| Compound | Space group | System | Theory | Remark | Result |
|---|---|---|---|---|---|
| GaN | - | Va_Ga–Sc_Ga, charge 0, spin 3/2, about Cs symmetry, nucleus: Sc with 4 N at 1.99 to 2.11 Å, part of the defect, 4.63 Å from the atom with the most spin | r2SCAN on HSE06 geometries | not checked against measurements; the sign means little, as η is near 1 | ⁴⁵Sc quadrupolar coupling constant CQ 12.7 MHz |
| orthorhombic HfO2 | #29 | Ta_Hf–Sc_Hf, charge +1, spin 1/2, about C1 symmetry, nucleus: Sc with 7 O at 2.10 to 2.30 Å, part of the defect, 2.15 Å from the atom with the most spin | PBEsol on HSE06 geometries | not checked against measurements; the electron may be partly the host's own | ⁴⁵Sc quadrupolar coupling constant CQ -18.8 MHz |
| Si2N2O | Cmc21 | Sc on Si's site, charge 0, spin 1/2, about C1 symmetry, nucleus: Sc with 1 O at 1.87 Å and 4 N at 1.98 to 2.86 Å, part of the defect, 2.19 Å from the atom with the most spin | DD-PBE0 on HSE06 geometries | not checked against measurements | ⁴⁵Sc quadrupolar coupling constant CQ -53.8 MHz |
| HfZrO4 | Pc | Sc on Hf's site next to Sc on Hf's site, polar orthorhombic phase, Hf and Zr in alternate (001) planes, charge -1, spin 1/2, about C1 symmetry, nucleus: Sc with 7 O at 2.11 to 2.31 Å, part of the defect, 2.15 Å from the atom with the most spin | r2SCAN on HSE06 geometries | not checked against measurements; this charge is never the stable one; the sign means little, as η is near 1 | ⁴⁵Sc quadrupolar coupling constant CQ -9.64 MHz |
| monoclinic ZrO2 | - | Sc_Zr–F_O, charge +1, spin 1/2, on the O site with 3 Zr at a mean 2.09 Å, about C1 symmetry, nucleus: Sc with 6 O at 2.08 to 2.22 Å and 1 F at 2.19 Å, part of the defect, 2.16 Å from the atom with the most spin | r2SCAN on HSE06 geometries | not checked against measurements | ⁴⁵Sc quadrupolar coupling constant CQ -16.4 MHz |
| 4H-SiC | - | Sc_Si–Mg_Si, 4H polytype, charge 0, spin 3/2, on the hexagonal site of Si and the quasi-cubic site of Si, about Cs symmetry, nucleus: Sc with 4 C at 2.10 to 2.15 Å, part of the defect, 2.1 Å from the atom with the most spin | r2SCAN on HSE06 geometries | not checked against measurements; the ground state is unsure | ⁴⁵Sc quadrupolar coupling constant CQ 9.47 MHz |
| HfSiO4 | I41/amd | Sc on Hf's site, charge 0, spin 1/2, about C1 symmetry, nucleus: Sc with 8 O at 2.08 to 2.71 Å, part of the defect, 2.71 Å from the atom with the most spin | HSE06 | not checked against measurements; a lower, rearranged state exists | ⁴⁵Sc quadrupolar coupling constant CQ -20.5 MHz; ηQ 0.24 |